Within PBEsol, Fe4MnPtPd2 [Pmmm, No. 47] ((2+2) SL) is found to have a spin polarisation near the Fermi level of -20.63 % and a largest spin moment on one atom of 2.889 μB.
InMnO3 [P63/mmc, No. 194] was studied in PBEsol (remark: not the ground state; doubtful), where its spin polarisation near the Fermi level equals -4.69 %.
Within LDA (VWN), MnFePtNi [R3m, No. 160] (remark: not the ground state) is found to have a spin polarisation near the Fermi level of -9.05 % and a largest spin moment on one atom of 2.777 μB.